DFT results

## YAl2N3 in No. 36, -2% uniaxial strain along [010]
SevenNet-0+D3(BJ) (machine-learned potential) results
volume: 12.3 Å^3/atom

## RuTiAl2 in Fm-3m
GGA-PBE results
formation energy per atom: -0.44 eV per atom

## Mn3SSe2 in C2/m
GGA-PBEsol results
total magnetic moment per atom: 0.00 Bohr magnetons per atom

## K5NaSe3 in No. 189, on the lattice of Rb5NaSe3
r²SCAN results
average nearest-neighbour interatomic distance: 3.141 Å
K-site bond distance averaged over the first neighbor shell: 3.524 Å